Calculated properties

When a (110) film of AgAuCaSr (thickness of about 8 Å, with substitution of the outermost Ag by Cu) is calculated with rev-vdW-DF2, the electronic density of states near the Fermi level (within about 0.2 eV) is 0.658 states/eV per atom.